First-principles data

Task: estimate the SevenNet-0 (machine-learned potential) result for a neutral Rb vacancy in RbLaS2 (R-3m) (28-atom cell, from the pure elements).
Answer: E<sub>f</sub> 2.22 eV

Q: What does DFT-LDA give for the neutral Nb self-interstitial in NbZrO<sub>4</sub> (P-4m2) (biaxially strained by -2.4% in the (001) plane, supercell of 24 atoms, pure-element chemical potentials) (remark: doubtful: it includes the strain energy of another functional's geometry)?
A: The E<sub>f</sub> is 3.20 eV.